1. gas-phase dissociation Nb(SiMe3)F4⁺ (rearranged) → Nb(SiMe3)F3⁺ (rearranged) + F: ωB97M-V//ωB97X-D3(BJ) (remark: not checked against measurements; a ground state's spin is unsure) reaction energy for dissociation at 0 K 5.29 eV
2. monoclinic Ga<sub>2</sub>O<sub>3</sub>, S incorporated on the O sublattice, on the O site with 3 Ga neighbours at a mean 1.91 Å, net spin 0 μB at charge +4 and 1 μB at charge +3, in a metastable form at charge +4: DD-r²SCAN (remark: it has rearranged away from the named sites; the same atoms are lower as another defect; a lower electronic state was found; one charge is never the lowest (negative U); such values missed their lab check) ΔE<sub>rel</sub> at q = +4, initial geometry q = +3 3.37 eV
3. Si<sub>3</sub>H<sub>8</sub>* → SiH<sub>3</sub>SiH<sub>2</sub>* + SiH<sub>3</sub>* on the (100) face of CoSi, Co/Si-terminated, with 3.4 CH<sub>2</sub>CHCH<sub>2</sub> nm⁻² preadsorbed, 1.17 nm² cell: harmonic transition-state theory on r²SCAN+rVV10//rev-vdW-DF2 (remark: the same calculation in rev-vdW-DF2 missed its lab check on clean surfaces' barriers; the layer rearranges into a higher form than its reference, and a lower one may exist; the barrier may be far too high, as the path may not begin at the reactant's lowest pose; a lower path, on which other bonds change too, may exist; the slab's lower magnetic state isn't used) log10 of the reverse rate constant in s⁻¹ at 300 °C, per site at unit coverages -17.0
4. O-covered ZrN(100) at a coverage of 28.6 O atoms/nm², starting from the clean surface, removal of one surface atom as ZrO2(g), 0.84 nm² cell: r²SCAN+rVV10 (remark: not checked against measurements; a rebuilt layer, which a real surface needn't reach; an upper bound; its electronic state is in doubt; the slab may be too thin) minimum removal energy over the sites sampled, any ligands coming from the surface 10.62 eV
5. the aqueous cleavage of the Si-O bond of Si((CH2)3NH2)(OH)2-OSiH3 (a cluster model of a low-k film or a silane's monolayer) by water (helped by H3PO4), 3 further explicit waters, etchant at 1 mol/L, associative path: r²SCAN-D4/SMD//B3LYP-D4 (remark: this method missed its lab check) relative Gibbs energy of the pre-reactive complex (25 °C, separated reactants as zero) -29.8 kJ mol⁻¹, relative Gibbs energy of the intermediate adduct (25 °C, separated reactants taken as zero) 28.3 kJ mol⁻¹, free-energy change from the separated reactants to the second transition state (Si–O bond scission accompanied by hydrogen transfer) at 25 °C 34.2 kJ mol⁻¹, ΔG(separated reactants → product complex) at 25 °C -21.5 kJ mol⁻¹
6. ordered In<sub>0.5</sub>Al<sub>0.5</sub>P [P-4m2], Ti incorporated on the Al sublattice: r2SCAN (remark: the spin is unsure) number of unpaired electrons (q = +1) 0.0, number of unpaired electrons (q = 0) 1, number of unpaired electrons (q = -1) 2, local magnetic moment on the Ti atom in charge state 0, within its PAW sphere 0.85 Bohr magnetons, local magnetic moment on the Ti atom in charge state -1, within its PAW sphere 1.42 Bohr magnetons
7. solid Zr2(C6H15NSi)2(NMe2)4 (C6H15NSi has SMILES CC(C)(C)[Si](C)(C)[N-2]), molecular crystal, space group P21/c, 2 formula units per primitive cell: r²SCAN-D4//rev-vdW-DF2 (remark: the same calculation in rev-vdW-DF2 missed its lab check on differences between like compounds; melting and decomposition are ignored; this method overstates metal-organics' vapor pressures, on average over tenfold) base-10 logarithm of the vapor pressure in Pa at 125 °C 2.6, base-10 logarithm of the vapor pressure in Pa at 175 °C 4.6, base-10 logarithm of the vapor pressure in Pa at 225 °C 6.1
8. bare a-Al<sub>2</sub>O<sub>3</sub>, C atom (bonded to 3 H and C) of intact adsorbed acetic acid, coverage 0.90 per nm²: PBEsol ΔSCF on r²SCAN+rVV10 geometries (remark: not checked against measurements; one small patch, and a learned potential made the glass; at best metastable, as a reacted form is lower) ΔBE(C 1s) vs. C bonded to 3 H and C in AcOH(g) 0.28 eV
9. initially bare 4H-SiC(11-20), after adsorbing 3.7 H per nm², removal of one surface atom as SiH(g), 1.07 nm² cell: HSE06//r²SCAN+rVV10 (remark: not checked against measurements; an upper bound) minimum removal energy over the sites sampled, any ligands coming from the surface 9.37 eV
10. Rh at the bcc Mo Σ13 (510)[001] symmetric tilt boundary, substituting for Mo 1.3 Å from the boundary plane, one solute atom per 0.76 nm²: r2SCAN (remark: this method missed its lab check) segregation energy relative to a substitutional site in bulk Mo (negative = favorable segregation) -1.03 eV
11. CH<sub>3</sub> on dmap-covered Al-terminated θ-CuAl<sub>2</sub>(001) (2.2 dmap per nm²), 1.83 nm² cell, dmap: 1-dimethylamino-2-propoxide: rev-vdW-DF2 (remark: the surface itself rearranges) d<sub>min</sub>(C–Al), adsorbate C to surface Al 2.04 Å, C-H bond length of the adsorbed species 1.10 Å
12. gaseous Sc(OH)2, name: dihydroxoscandium: binary-encounter-Bethe (BEB) theory on G0W0 levels//ωB97X-D3(BJ) (remark: not checked against measurements) maximum total ionisation cross section by electron impact 8.75 Å², incident electron energy at maximum ionization cross section 78 eV
13. tungsten substituting for gallium together with added fluorine near the amorphous HfO<sub>2</sub>/amorphous InGaZnO<sub>4</sub> interface, 1.4 Å into the amorphous InGaZnO4 from interface 1: HSE06 (remark: one site in one model; includes a wider rearrangement of the stack; not checked against measurements) binding energy versus interstitial F 5.0 Å into amorphous InGaZnO<sub>4</sub>, positive if bound, p-type limit with E<sub>F</sub> at the a-InGaZnO<sub>4</sub> VBM -0.17 eV, E<sub>b</sub>(F) referenced to F interstitial 5.0 Å inside a-InGaZnO<sub>4</sub>, bound > 0, E<sub>F</sub> = midgap of a-InGaZnO<sub>4</sub> -0.17 eV, binding energy of F relative to interstitial F at 5.0 Å into the amorphous InGaZnO<sub>4</sub>, positive for bound, E<sub>F</sub> at the a-InGaZnO<sub>4</sub> CBM -0.17 eV
14. Al3 Ni2 [P-3m1], vacancy-assisted Ti migration, on Al's site, paired with a vacancy of Al: optB86b-vdW on r²SCAN geometries (remark: not checked against measurements; an upper bound; activation energies built on it missed their lab check) migration barrier within the (001) plane 0.68 eV, upper limit on the migration energy for diffusion in all three dimensions 0.98 eV, E<sub>saddle</sub>,max (solute hops) − E<sub>min</sub> (solute–vacancy pair) 0.62 eV
15. Ru [P63/mmc], Ta-O pair (Ta on Ru's site and interstitial O), 96-site supercell, 1.94 Å apart, sharing no host neighbours, O beside 3 Ru: r2SCAN (remark: not checked against measurements) binding energy E<sub>b</sub> (positive values indicate an attractive interaction) 0.602 eV
16. (0001) surface of β-Si<sub>3</sub>N<sub>4</sub> bearing 6.0 NH<sub>2</sub> and 6.0 NH per square nanometer, band of the antisymmetric C-H stretch of CH3 bonded to N (one mode per cell) at the reacting site after the step N-Hf(NH2)(NEtMe)2* + NH3 → N-Hf(NH2)2(NEtMe)* + HNEtMe (earlier: Hf(NEtMe)4 binds at N-H and loses NEtMe as HNEtMe, then NH3 replaces the grafted group's NEtMe with NH2, releasing HNEtMe), 1.5 nm² cell: PBEsol (remark: not checked against measurements; the product may have lower forms) IR intensity per cell with the field normal to the surface 1.9 km/mol
17. ferroelectric orthorhombic HfO<sub>2</sub>, complex formed by Zr incorporated on the Hf sublattice and Ti incorporated on the Hf sublattice, charge -2, spin 1, about C1 symmetry, nucleus: Zr with 7 O at 2.03 to 2.35 Å, part of the defect, 3.67 Å from the atom with the most spin: PBEsol on HSE06 geometries (remark: hardly checked against measurements for such a metal; the isotropic part is numerically unsure by about 3 MHz; the electron may be partly the host's own; the isotropic part lacks core polarization) ⁹¹Zr isotropic hyperfine coupling constant 3.71 MHz
18. O<sub>2</sub> on 1 ML H-capped Ge(111) (one H atop each top Ge), coverage 0.80 per nm², intact: r²SCAN+rVV10 (remark: at best metastable, as a reacted form is lower in r2SCAN+rVV10) adsorbate net charge from Bader analysis -0.01 e, ΔE<sub>vac</sub> on adsorption -0.01 eV, size of the Hirshfeld-partitioned spin moment on the adsorbed species 1.99 Bohr magnetons
19. orthorhombic (Pca2_1) HfO<sub>2</sub>(001) ferroelectric capacitor with Mo(110) electrodes at zero bias, 8 cation planes thick, bcc Mo strained to fit the film, abrupt single-domain model, polarization counted from cubic fluorite, with 1 O added for each outermost cation at its top interface, polarized toward the top interface, at the interface that the polarization points away from: r²SCAN+rVV10 (remark: not checked against measurements) distance along the interface normal from the film's last cations to the 1st electrode layer 2.78 Å, interface-plane rumpling on the electrode side 0.27 Å, electrode Bader charge (half nearest the interface) 3.03 e/nm², average Bader charge of the film's outermost O atoms -1.25 e, maximum protrusion of film oxygen beyond the film's outermost cations 1.47 Å
20. reaction SiH<sub>3</sub>CH<sub>3</sub>* → SiH<sub>2</sub>CH<sub>3</sub>* + H* on Si-terminated CoSi<sub>2</sub>(111) precovered with 6.3 CH<sub>2</sub>CHCH<sub>2</sub> per nm², 1.12 nm² cell: harmonic transition-state theory on RPBE//rev-vdW-DF2 (remark: the surface itself rearranges; the search may have missed a lower arrangement of the layer; no saddle was found on the path) log10 of the reactive uptake coefficient at 300 °C, excluding site blocking by the layer -28.3
21. V atom occupying an Nb site in amorphous Ni<sub>60</sub>Nb<sub>40</sub>, mean over sites: r2SCAN (remark: not checked against measurements; a learned potential made the glass; only 2 sites gave a value) E<sub>sub</sub> with μ_V and μ_Nb set to the bulk elements 0.24 eV
22. clean NiSi(010) surface (indexed in Pnma with b as the shortest axis), surface Si atom (bonded to 4 Ni and Si, and to N of the adsorbate; 0.1 Å above the adsorbate-free surface's top heavy atom; one of 2 alike) beside intact adsorbed ZrCp(NMe2)3, coverage 0.44 per nm²: RPBE ΔSCF on r²SCAN+rVV10 geometries (remark: its lab check passed, but had no case like this; the thin slab distorts; the surface is metastable, as it has a lower form; partly dissociated, with a bond stretched by over 18%) Si 2p3/2 binding energy (referenced to the Fermi level, calibrated to one measured line) 99.79 eV, binding energy offset of the silicon 2p3/2 photoemission peak from the substrate's own peak 0.12 eV
23. N1 V1 [P-6m2], Ca incorporated on the vanadium sublattice: r2SCAN (remark: a structure wasn't relaxed in its final electronic state) Bader charge on Ca 1.23 e, local magnetic moment on Ca 0.06 Bohr magnetons, defect relaxation volume 9.4 Å3, shortest Ca-N interatomic distance 2.20 Å, shortest Ca-V interatomic distance 2.66 Å
24. clean Si(100) (p(2×2), buckled dimers), one impact of a neutral 50 eV Ar atom, incident along the normal, on a line that passes 1.79 Å from Si at the top and 0.84 Å from Si 1.4 Å below the top, slab at 0 K: PBEsol on r²SCAN geometries (remark: not checked against measurements; not converged with the k-mesh; one trajectory, not a mean) reaction energy for initial slab + free projectile → relaxed slab + outgoing species at rest 9.43 eV